Relaxed structures from a DFT study of these cases:
- B on Si's site with added H near the interface of SiO2 on Si(001)
- B on Si's site near the interface of SiO2 on Si(001)

They can include metastable forms and reference structures, such as a clean host or a free molecule. Learned potentials proposed many of the starting structures, and made any amorphous part.

A periodic cell (BH7O86Si165), relaxed in r2SCAN:
259
Lattice="12.1738 0 0 0 12.1738 0 -0.3008 0.1299 29.8115" pbc="T T T"
O 0.954 8.323 0.003
O 5.963 6.082 0.088
Si 9.352 11.24 0.138
O 3.803 1.394 0.21
Si 2.449 8.946 0.405
Si 2.257 0.917 0.547
O 10.406 10.073 0.495
Si 4.474 5.557 0.619
Si 11.719 7.671 0.639
Si 7.104 10.572 0.638
Si 5.285 1.927 0.686
Si 11.898 3.913 0.728
Si 7.452 6.625 0.658
Si 9.551 3.282 0.892
O 9.879 0.294 1.037
Si 2.314 10.981 1.687
Si 3.507 7.339 1.821
Si 6.102 0.091 1.925
Si 1.106 2.439 1.944
Si 7.193 8.592 1.931
Si 10.9 9.424 1.94
Si 8.403 4.973 2.026
Si 12.091 5.867 1.991
Si 4.813 3.746 2.056
Si 9.653 1.401 2.227
Si 4.161 11.575 3.15
Si 5.311 8.019 3.238
Si 0.501 10.429 3.17
Si 2.908 3.157 3.307
Si 1.751 6.653 3.262
Si 9.023 9.104 3.339
Si 7.789 0.707 3.437
Si 6.628 4.302 3.404
Si 10.229 5.568 3.387
Si 11.571 1.802 3.454
Si 1.109 8.565 4.547
Si 3.529 1.24 4.561
Si 5.976 6.195 4.643
Si 4.736 9.818 4.628
Si 10.858 3.697 4.699
Si 2.349 4.931 4.723
Si 8.424 10.98 4.673
Si 12.108 12.128 4.726
Si 7.186 2.503 4.789
Si 9.632 7.356 4.766
Si 1.76 0.637 6.019
Si 5.311 1.861 6.023
Si 4.182 5.551 6.041
Si 11.501 7.994 6.022
Si 2.911 9.181 5.974
Si 6.573 10.393 6.013
Si 9.042 3.097 6.084
Si 0.501 4.332 6.052
Si 7.778 6.758 6.066
Si 10.24 11.584 6.052
Si 5.963 0.047 7.38
Si 9.643 1.257 7.408
Si 1.119 2.483 7.374
Si 4.752 3.703 7.387
Si 8.404 4.928 7.421
Si 12.077 6.164 7.398
Si 3.543 7.379 7.378
Si 7.18 8.588 7.413
Si 10.856 9.782 7.42
Si 2.337 10.995 7.38
Si 7.791 0.67 8.745
Si 2.93 3.112 8.747
Si 11.467 1.896 8.752
Si 6.572 4.304 8.766
Si 10.241 5.559 8.758
Si 1.729 6.76 8.753
Si 5.358 7.974 8.768
Si 9.015 9.183 8.775
Si 0.507 10.43 8.755
Si 4.147 11.609 8.75
Si -0.101 0.088 10.119
Si 3.535 1.281 10.099
Si 7.195 2.492 10.126
Si 10.868 3.735 10.119
Si 2.341 4.934 10.121
Si 5.951 6.131 10.133
Si 9.599 7.348 10.141
Si 1.101 8.59 10.092
Si 4.755 9.803 10.119
Si 8.409 11.033 10.114
Si 11.447 7.98 11.447
Si 1.716 0.701 11.484
Si 5.351 1.891 11.47
Si 9.025 3.144 11.471
Si 0.536 4.325 11.49
Si 4.137 5.539 11.527
Si 7.767 6.728 11.514
Si 2.918 9.186 11.452
Si 6.576 10.432 11.469
Si 10.235 11.676 11.468
Si 5.973 0.086 12.835
Si 9.665 1.355 12.836
Si -0.071 6.172 12.808
Si 7.133 8.59 12.812
Si 10.81 9.813 12.774
Si 2.304 11.01 12.783
Si 1.152 2.517 12.899
Si 4.753 3.69 12.874
Si 8.386 4.908 12.912
Si 3.504 7.396 12.859
Si 8.96 9.237 14.11
Si 0.466 10.393 14.111
Si 4.117 11.605 14.142
Si 7.816 0.781 14.159
Si 11.471 1.973 14.244
Si 10.3 5.562 14.151
Si 1.701 6.775 14.249
Si 5.319 8.018 14.213
Si 2.985 3.082 14.313
Si 6.531 4.266 14.297
Si 9.652 7.428 15.42
Si 8.365 11.098 15.433
Si 5.885 6.178 15.538
Si -0.133 12.214 15.454
Si 3.593 1.168 15.628
Si 10.972 3.838 15.642
Si 2.301 4.929 15.631
Si 1.03 8.629 15.59
Si 4.709 9.843 15.591
Si 7.165 2.432 15.742
B 0.463 4.762 16.512
Si 7.887 6.601 16.665
Si 1.752 0.271 16.814
Si 6.436 10.947 16.761
Si 10.261 11.437 16.761
Si 8.918 3.601 16.87
Si 11.207 8.458 16.87
Si 2.76 9.504 16.915
Si 5.561 1.062 16.993
Si 4.136 5.625 17.02
O 8.283 5.091 17.157
O 10.697 9.944 17.298
O 2.254 10.989 17.431
O 0.348 5.65 17.512
H 4.609 4.42 17.771
H 10 0.127 17.943
O 7.83 7.635 17.926
O 1.232 1.203 18.052
O 3.015 8.545 18.245
O 6.899 10.18 18.154
O 11.336 7.747 18.343
O 9.217 3.063 18.393
Si 4.082 7.37 18.653
Si 11.698 6.247 18.776
Si 6.999 8.7 18.802
O 1.525 3.648 18.899
O 5.499 8.113 18.923
O 10.39 5.368 19.028
Si 4.788 1.169 19.264
Si 1.74 2.095 19.295
O 3.314 1.82 19.498
Si 9.706 4.023 19.607
H 1.562 4.34 19.567
O 4.674 11.823 19.876
O 0.48 6.24 20.077
O 3.733 6.731 20.14
O 5.786 2.048 20.191
O 7.773 8.817 20.21
O 10.831 3.225 20.419
H 2.314 11.022 20.444
O 8.463 4.522 20.488
O 0.848 1.72 20.598
O 6.112 5.684 20.744
Si 3.627 11.286 21.026
H 2.443 7.94 21.087
O 10.633 0.727 21.245
O 8.124 1.52 21.178
Si 11.573 2.05 21.23
O 8.635 11.136 21.161
Si 4.742 6.297 21.36
Si 7.297 4.892 21.516
Si 8.095 9.663 21.546
Si 6.638 2.012 21.561
Si 0.555 6.884 21.574
Si 9.126 0.381 21.73
O 1.682 8.028 21.671
O 4.204 9.927 21.686
O 11.318 7.555 21.971
O 6.715 3.517 22.149
O 3.492 0.231 22.192
O 4.027 5.143 22.24
O 5.111 7.583 22.255
O 6.73 9.736 22.395
O 9.231 8.989 22.452
O 0.83 5.626 22.558
Si 5.246 9.15 22.631
O 5.954 1.053 22.684
O 11.783 2.621 22.727
O 7.791 5.833 22.74
O 3.923 2.608 23.136
Si 4.411 1.073 23.211
O 9.963 4.533 23.175
Si 10.421 8.181 23.153
O 9.018 0.443 23.344
Si 3.901 4.163 23.527
Si 11.004 3.491 23.841
Si 8.964 5.625 23.837
Si 1.109 5.276 24.109
O 9.77 7.002 24.064
O 11.321 9.099 24.147
O 2.472 4.441 24.219
O 4.956 9.359 24.218
O 11.326 0.224 24.448
Si 9.874 0.909 24.624
O 5.058 4.472 24.626
O 4.289 0.42 24.696
O 10.108 2.503 24.75
O -0.081 4.334 24.691
O 1.207 6.644 24.949
O 1.732 11.967 24.943
O 8.402 5.098 25.249
O 4.788 6.999 25.156
Si 5.428 8.448 25.478
O 7.058 8.449 25.603
Si 0.251 12.114 25.583
Si 4.946 5.547 25.835
Si 11.197 9.324 25.759
Si 3.115 12.245 25.756
O 9.13 0.448 25.956
O 9.602 9.38 26.02
O -0.22 10.69 26.239
Si 1.143 7.333 26.411
O 2.271 8.491 26.482
O 0.332 1.261 26.56
O 11.876 8.072 26.553
Si 8.095 9.238 26.581
O 2.925 1.356 26.735
Si 7.761 5.039 26.727
O 3.682 5.138 26.734
O 6.278 5.677 26.729
O 3.329 10.968 26.719
O 7.489 10.73 26.773
O 4.823 8.925 26.907
O 7.492 3.511 27.163
Si 8.291 12.071 27.195
Si 3.324 9.445 27.254
Si 1.565 1.88 27.457
O 1.393 6.157 27.516
O 1.742 3.502 27.62
O 8.724 5.857 27.749
O 7.263 1.002 27.758
Si 2.477 4.958 27.784
O 8.205 8.465 27.994
Si 7.283 2.489 28.393
O 9.316 11.7 28.385
Si 8.738 7.141 28.777
O 2.998 9.367 28.838
O 1.267 1.169 28.884
H -0.174 4.297 29.133
O 5.882 2.602 29.219
O 3.152 5.162 29.246
H 6.033 10.491 29.194
O 10.264 7.405 29.322
O 8.548 2.773 29.352

A periodic cell (BH7O86Si165), relaxed in r2SCAN:
259
Lattice="12.1738 0 0 0 12.1738 0 -0.3008 0.1299 29.8115" pbc="T T T"
O 0.981 8.331 0.004
O 5.987 6.074 0.105
Si 9.37 11.257 0.111
O 3.823 1.391 0.217
Si 2.476 8.953 0.409
Si 2.272 0.929 0.546
O 10.431 10.1 0.484
Si 4.498 5.557 0.644
Si 11.74 7.685 0.638
Si 7.126 10.571 0.633
Si 5.301 1.921 0.709
Si 11.921 3.914 0.741
Si 7.473 6.624 0.679
Si 9.572 3.291 0.899
O 9.882 0.319 1.006
Si 2.334 10.986 1.687
Si 3.531 7.343 1.831
Si 6.125 0.08 1.935
Si 7.215 8.594 1.94
Si 10.919 9.439 1.929
Si 1.126 2.437 1.958
Si 8.425 4.971 2.042
Si 12.112 5.875 1.99
Si 4.832 3.74 2.077
Si 9.67 1.399 2.223
Si 0.526 10.42 3.174
Si 4.184 11.562 3.158
Si 2.93 3.143 3.325
Si 1.776 6.644 3.268
Si 5.337 8.012 3.251
Si 9.052 9.096 3.34
Si 7.816 0.69 3.444
Si 6.653 4.287 3.419
Si 10.258 5.558 3.396
Si 11.59 1.783 3.457
Si 3.554 1.222 4.575
Si 1.135 8.551 4.554
Si 4.76 9.805 4.642
Si 10.884 3.679 4.704
Si 2.373 4.92 4.732
Si 6.002 6.181 4.654
Si 8.452 10.963 4.683
Si -0.041 12.112 4.735
Si 7.212 2.483 4.799
Si 9.66 7.345 4.771
Si 1.787 0.611 6.032
Si 5.339 1.835 6.036
Si 11.53 7.972 6.032
Si 2.939 9.156 5.988
Si 6.603 10.369 6.026
Si 9.071 3.074 6.091
Si 0.529 4.308 6.058
Si 4.21 5.53 6.052
Si 7.809 6.737 6.073
Si 10.269 11.558 6.063
Si 9.672 1.231 7.415
Si 1.15 2.458 7.382
Si 4.782 3.677 7.398
Si 8.434 4.904 7.429
Si -0.067 6.136 7.405
Si 3.574 7.353 7.396
Si 7.211 8.56 7.426
Si 10.887 9.756 7.434
Si 2.363 10.966 7.397
Si 5.99 12.193 7.397
Si 7.823 0.641 8.755
Si 11.5 1.862 8.756
Si 2.962 3.079 8.759
Si 6.604 4.273 8.777
Si 10.276 5.521 8.765
Si 1.759 6.723 8.765
Si 5.395 7.937 8.789
Si 9.049 9.146 8.788
Si 0.538 10.39 8.778
Si 4.175 11.569 8.768
Si -0.068 0.057 10.128
Si 3.565 1.243 10.111
Si 7.229 2.461 10.14
Si 10.903 3.694 10.126
Si 2.372 4.896 10.135
Si 1.13 8.542 10.116
Si 4.782 9.759 10.142
Si 8.44 10.998 10.119
Si 5.991 6.091 10.158
Si 9.642 7.305 10.151
Si 1.749 0.66 11.499
Si 5.384 1.852 11.478
Si 9.066 3.102 11.485
Si 0.57 4.272 11.502
Si 4.169 5.494 11.544
Si 7.825 6.676 11.53
Si 11.484 7.916 11.478
Si 2.952 9.116 11.481
Si 6.611 10.397 11.479
Si 10.266 11.64 11.468
Si 9.698 1.308 12.849
Si -0.033 6.096 12.845
Si 7.184 8.547 12.806
Si 10.845 9.777 12.764
Si 2.337 10.956 12.783
Si 1.186 2.471 12.921
Si 4.773 3.64 12.888
Si 8.467 4.864 12.943
Si 3.522 7.321 12.91
Si 6.006 12.226 12.85
Si 8.996 9.228 14.105
Si 0.504 10.32 14.105
Si 4.147 11.551 14.143
Si 7.844 0.758 14.182
Si 10.382 5.458 14.238
Si 5.38 7.966 14.204
Si 11.499 1.922 14.258
Si 3.013 3.037 14.348
Si 6.577 4.228 14.274
Si 1.732 6.636 14.318
Si 9.723 7.417 15.384
Si -0.093 12.147 15.432
Si 5.938 6.121 15.528
Si 8.383 11.074 15.463
Si 3.598 1.103 15.63
Si 1.061 8.534 15.566
Si 4.771 9.786 15.572
Si 11.119 3.736 15.75
Si 7.158 2.426 15.753
Si 2.319 4.812 15.757
Si 7.932 6.641 16.598
Si 1.783 0.117 16.815
Si 8.982 3.537 16.825
Si 2.823 9.368 16.846
Si 6.441 10.939 16.791
Si 10.303 11.411 16.753
Si 11.253 8.44 16.866
Si 5.546 1.068 17.008
Si 4.235 5.538 17.035
B 0.727 4.331 17.057
O 8.528 5.166 17.18
O 10.739 9.922 17.299
O 2.311 10.832 17.36
O 0.356 5.634 17.551
H 4.782 4.362 17.781
H 10.06 0.116 17.929
O 7.863 7.633 17.9
O 1.009 3.442 18.139
H 9.55 5.551 18.088
O 1.272 0.83 18.185
O 3.078 8.434 18.188
O 6.878 10.164 18.193
O 9.16 3.073 18.419
O 11.345 7.746 18.361
Si 4.148 7.291 18.648
Si 11.74 6.254 18.768
Si 7.033 8.678 18.816
O 10.236 5.433 18.892
Si 1.577 2.203 18.971
O 5.554 8.049 18.971
Si 4.584 1.397 19.19
O 3.195 2.275 19.194
Si 9.589 4.03 19.635
O 4.283 12.078 19.802
O 3.709 6.721 20.139
O 5.612 2.163 20.196
O 0.235 6.13 20.2
O 7.854 8.815 20.202
O 0.803 2.054 20.406
O 10.785 3.461 20.48
O 8.375 4.619 20.468
H 2.112 11.02 20.599
O 6.062 5.726 20.814
H 2.368 7.789 20.944
Si 3.44 11.424 21.049
O 10.594 0.921 21.11
O 8.005 1.503 21.073
O 8.728 11.169 21.101
Si 11.572 2.224 21.167
Si 4.696 6.377 21.4
Si 6.538 2.03 21.511
O 1.629 7.99 21.534
Si 8.131 9.72 21.517
Si 9.12 0.464 21.631
Si 7.236 4.922 21.566
Si 0.473 6.877 21.622
O 4.215 10.143 21.674
O 11.284 7.614 22.052
O 3.323 0.375 22.215
O 6.709 3.511 22.152
O 5.059 7.731 22.189
O 3.998 5.268 22.343
O 6.728 9.846 22.297
O 9.205 9.063 22.512
O 5.857 1.056 22.62
O 0.798 5.67 22.644
Si 5.238 9.293 22.576
O 11.788 2.682 22.701
O 7.765 5.84 22.785
O 9.044 0.537 23.247
Si 4.335 1.14 23.208
O 3.923 2.698 23.17
O 9.974 4.596 23.194
Si 10.382 8.242 23.223
Si 3.884 4.241 23.592
Si 11.004 3.527 23.843
Si 8.953 5.658 23.874
O 9.715 7.057 24.114
Si 1.085 5.308 24.184
O 11.299 9.145 24.214
O 4.992 9.451 24.179
O 2.459 4.492 24.3
O 11.313 0.254 24.45
Si 9.857 0.939 24.579
O 4.255 0.46 24.682
O 10.096 2.53 24.726
O -0.093 4.334 24.737
O 5.052 4.526 24.683
O 1.154 6.673 25.027
O 1.708 12.003 24.959
O 4.811 7.068 25.117
O 8.398 5.102 25.274
Si 5.441 8.523 25.437
O 7.068 8.505 25.589
Si 0.231 12.169 25.601
Si 11.186 9.383 25.825
Si 3.096 12.285 25.761
O 9.075 0.448 25.881
Si 4.952 5.64 25.856
O 9.593 9.433 26.081
O -0.239 10.759 26.286
Si 1.127 7.384 26.478
O 2.268 8.532 26.498
O 0.323 1.327 26.562
O 11.871 8.142 26.628
Si 8.079 9.271 26.61
O 2.919 1.405 26.729
O 6.289 5.769 26.742
O 3.316 11.014 26.731
Si 7.751 5.083 26.751
O 3.681 5.275 26.764
O 7.464 10.759 26.805
O 4.826 8.986 26.866
O 7.446 3.565 27.193
Si 8.289 12.101 27.176
Si 3.332 9.487 27.255
Si 1.567 1.937 27.458
O 1.761 3.56 27.608
O 1.389 6.217 27.59
O 7.285 1.045 27.746
Si 2.485 5.018 27.812
O 8.739 5.882 27.76
O 8.178 8.476 28.011
Si 7.291 2.519 28.408
O 9.333 11.73 28.354
Si 8.746 7.161 28.793
O 3.03 9.383 28.843
O 1.281 1.222 28.884
H -0.151 4.28 29.143
O 5.901 2.603 29.249
H 6.037 10.484 29.202
O 8.571 2.804 29.346
O 3.17 5.162 29.274
O 10.276 7.433 29.322

A periodic cell (BH7O86Si165), relaxed in r2SCAN:
259
Lattice="12.1738 0 0 0 12.1738 0 -0.3008 0.1299 29.8115" pbc="T T T"
O 0.981 8.321 0.002
O 5.983 6.073 0.096
Si 9.372 11.249 0.109
O 3.822 1.385 0.21
Si 2.474 8.947 0.415
Si 2.272 0.92 0.547
O 10.434 10.096 0.489
Si 4.495 5.554 0.636
Si 11.74 7.677 0.643
Si 7.127 10.566 0.632
Si 5.302 1.914 0.702
Si 11.922 3.909 0.742
Si 7.471 6.623 0.669
Si 9.572 3.288 0.898
O 9.878 0.32 0.995
Si 2.333 10.979 1.692
Si 3.53 7.336 1.833
Si 6.124 0.075 1.934
Si 7.215 8.589 1.939
Si 10.92 9.432 1.934
Si 1.127 2.43 1.958
Si 8.423 4.97 2.037
Si 12.111 5.868 1.995
Si 4.831 3.734 2.068
Si 9.669 1.394 2.219
Si 0.526 10.413 3.18
Si 4.184 11.557 3.161
Si 2.931 3.137 3.324
Si 1.775 6.638 3.273
Si 5.337 8.006 3.252
Si 9.051 9.09 3.342
Si 7.816 0.685 3.444
Si 6.651 4.284 3.415
Si 10.255 5.552 3.398
Si 11.588 1.776 3.456
Si 3.554 1.218 4.579
Si 1.135 8.545 4.561
Si 4.761 9.799 4.646
Si 10.881 3.672 4.705
Si 2.373 4.912 4.736
Si 6.001 6.175 4.656
Si 8.45 10.958 4.686
Si -0.042 12.107 4.74
Si 7.21 2.479 4.798
Si 9.659 7.339 4.774
Si 1.786 0.606 6.037
Si 5.339 1.831 6.04
Si 11.529 7.966 6.037
Si 2.939 9.151 5.994
Si 6.603 10.365 6.032
Si 9.068 3.069 6.095
Si 0.526 4.301 6.061
Si 4.208 5.524 6.056
Si 7.807 6.732 6.078
Si 10.267 11.554 6.069
Si 9.669 1.227 7.423
Si 1.145 2.452 7.39
Si 4.78 3.674 7.404
Si 8.431 4.898 7.434
Si -0.07 6.129 7.411
Si 3.574 7.346 7.402
Si 7.21 8.555 7.432
Si 10.884 9.75 7.439
Si 2.363 10.961 7.404
Si 5.99 12.19 7.404
Si 7.821 0.639 8.766
Si 11.495 1.857 8.769
Si 2.959 3.076 8.764
Si 6.602 4.27 8.786
Si 10.272 5.516 8.772
Si 1.756 6.717 8.771
Si 5.396 7.929 8.795
Si 9.048 9.14 8.797
Si 0.535 10.386 8.782
Si 4.176 11.564 8.777
Si -0.074 0.048 10.139
Si 3.563 1.242 10.117
Si 10.898 3.691 10.139
Si 2.37 4.893 10.144
Si 1.124 8.538 10.119
Si 4.784 9.749 10.149
Si 8.438 10.993 10.128
Si 7.228 2.461 10.153
Si 5.993 6.087 10.172
Si 9.636 7.297 10.162
Si 1.744 0.661 11.504
Si 5.38 1.851 11.487
Si 9.062 3.105 11.504
Si 0.566 4.275 11.513
Si 11.479 7.909 11.485
Si 2.947 9.111 11.481
Si 6.614 10.383 11.489
Si 10.26 11.63 11.486
Si 4.168 5.49 11.555
Si 7.825 6.667 11.554
Si 7.185 8.539 12.831
Si 10.827 9.756 12.782
Si 2.332 10.954 12.78
Si 6.001 12.215 12.847
Si 9.693 1.306 12.86
Si 1.182 2.472 12.927
Si 4.782 3.641 12.903
Si -0.038 6.099 12.861
Si 3.512 7.32 12.914
Si 8.469 4.861 12.981
Si 0.497 10.317 14.095
Si 4.14 11.549 14.141
Si 7.834 0.74 14.18
Si 5.362 7.967 14.21
Si 8.998 9.187 14.155
Si 11.494 1.933 14.268
Si 6.576 4.221 14.309
Si 10.396 5.463 14.278
Si 1.727 6.644 14.334
Si 3.012 3.043 14.351
Si -0.105 12.144 15.411
Si 5.946 6.143 15.538
Si 9.729 7.389 15.478
Si 8.378 11.061 15.466
Si 3.597 1.105 15.622
Si 1.061 8.555 15.575
Si 4.758 9.79 15.579
Si 7.184 2.393 15.764
Si 11.117 3.732 15.786
Si 2.316 4.814 15.77
Si 7.934 6.566 16.675
Si 1.766 0.139 16.785
Si 6.436 10.929 16.791
Si 10.294 11.437 16.75
Si 8.973 3.544 16.867
Si 11.273 8.487 16.904
Si 2.808 9.404 16.864
Si 5.545 1.058 16.999
Si 4.232 5.558 17.035
B 0.708 4.354 17.058
O 8.328 5.044 17.137
O 10.737 9.96 17.332
O 2.29 10.87 17.384
O 0.338 5.688 17.509
H 4.772 4.396 17.809
H 10.054 0.164 17.91
O 7.827 7.587 17.953
O 1.209 0.922 18.106
O 1.021 3.571 18.249
O 3.052 8.463 18.21
O 6.868 10.143 18.187
O 9.236 3.089 18.441
O 11.445 7.836 18.433
Si 4.121 7.31 18.65
Si 11.63 6.278 18.67
Si 7.009 8.662 18.825
Si 1.558 2.233 18.963
O 10.288 5.517 19.024
O 5.516 8.066 19.013
Si 4.574 1.387 19.173
O 3.176 2.258 19.187
Si 9.625 4.145 19.596
O 4.276 12.07 19.796
H 0.937 5.304 20.101
O 0.432 6.138 20.129
O 5.584 2.162 20.19
O 3.665 6.731 20.152
O 7.824 8.824 20.214
O 0.784 2.064 20.397
O 8.359 4.617 20.449
O 10.771 3.497 20.506
H 2.115 11.004 20.603
O 6.045 5.736 20.797
H 2.428 7.918 20.971
Si 3.443 11.418 21.045
O 10.576 0.925 21.095
O 7.983 1.502 21.062
Si 11.539 2.238 21.145
O 8.71 11.176 21.125
Si 4.688 6.378 21.39
Si 6.522 2.036 21.496
Si 7.228 4.92 21.533
O 1.641 8.116 21.501
Si 8.118 9.723 21.519
Si 9.103 0.48 21.627
Si 0.55 6.97 21.661
O 4.224 10.14 21.674
O 11.296 7.592 21.971
O 6.679 3.519 22.133
O 3.319 0.364 22.215
O 5.034 7.727 22.197
O 3.985 5.26 22.326
O 6.736 9.826 22.34
O 9.223 9.048 22.473
O 5.855 1.054 22.611
O 0.902 5.713 22.586
Si 5.235 9.287 22.588
O 11.792 2.674 22.689
O 7.743 5.833 22.771
O 9.046 0.578 23.246
Si 4.337 1.129 23.202
O 3.921 2.687 23.162
O 9.946 4.56 23.168
Si 10.386 8.219 23.175
Si 3.9 4.23 23.576
Si 11.002 3.522 23.819
Si 8.937 5.635 23.845
O 9.742 7.02 24.05
Si 1.119 5.319 24.157
O 11.329 9.098 24.16
O 4.972 9.44 24.189
O 2.468 4.478 24.282
O 11.32 0.245 24.429
Si 9.873 0.946 24.576
O 4.262 0.451 24.678
O 10.136 2.533 24.749
O -0.097 4.384 24.668
O 5.066 4.524 24.664
O 1.718 11.986 24.946
O 1.189 6.695 24.976
O 4.798 7.057 25.125
O 8.404 5.109 25.264
Si 5.434 8.511 25.442
O 7.062 8.492 25.579
Si 0.238 12.15 25.58
Si 11.193 9.354 25.775
Si 3.102 12.273 25.755
O 9.1 0.446 25.88
Si 4.957 5.625 25.851
O 9.596 9.401 26.008
O -0.237 10.727 26.239
Si 1.14 7.376 26.45
O 2.272 8.528 26.495
O 0.328 1.297 26.555
O 11.872 8.114 26.583
Si 8.091 9.259 26.581
O 2.92 1.392 26.721
Si 7.759 5.074 26.744
O 6.295 5.759 26.733
O 3.322 11.004 26.726
O 3.69 5.233 26.752
O 7.488 10.751 26.776
O 4.829 8.974 26.876
O 7.454 3.555 27.181
Si 8.306 12.093 27.168
Si 3.335 9.48 27.261
Si 1.567 1.915 27.455
O 1.391 6.189 27.539
O 1.757 3.539 27.602
O 7.298 1.035 27.737
Si 2.487 4.995 27.799
O 8.744 5.874 27.754
O 8.21 8.472 27.984
O 9.34 11.71 28.349
Si 7.297 2.511 28.401
Si 8.752 7.157 28.785
O 3.026 9.378 28.845
O 1.282 1.202 28.881
H -0.149 4.279 29.144
O 5.903 2.589 29.236
H 6.043 10.478 29.197
O 8.573 2.803 29.34
O 3.163 5.168 29.261
O 10.28 7.425 29.321
